DFT results

Formula, Space group, Method, Result
Ca2BN2(N3), C2/m, DFT-r2SCAN, density ρ 2.18 g/cc; cohesive energy 5.13 eV per atom
Mo5Se6Cl6, P31m, r2SCAN+rVV10, density ρ 5.28 g/cc; energy above the lowest-energy combination of other phases 11 meV/atom; cohesive energy 4.17 eV per atom
Sr4MnSnO8, P4/mmm, r2SCAN+U, density ρ 5.57 g/cc; energy above the lowest-energy combination of other phases 30 meV/atom
NH4PCl4, P-1, r2SCAN+D4, density ρ 1.77 g/cc; energy above the lowest-energy combination of other phases 29 meV/atom
Li2Cr3OsO8, R-3m, DFT-r2SCAN, density ρ 5.63 g/cc; energy above the lowest-energy combination of other phases 2 meV/atom; cohesive energy 5.28 eV per atom
Li2AlF5, P-1, DFT-r2SCAN, density ρ 3.04 g/cc; cohesive energy 4.89 eV per atom
LaAcTa2O8, I-4, DFT-r2SCAN, density ρ 8.05 g/cc; energy above the lowest-energy combination of other phases 24 meV/atom; cohesive energy 7.34 eV per atom
Zr2SBr2, R-3m, r2SCAN+D3, density ρ 5.40 g/cc; Fermi-level density of states 0.302 per eV per atom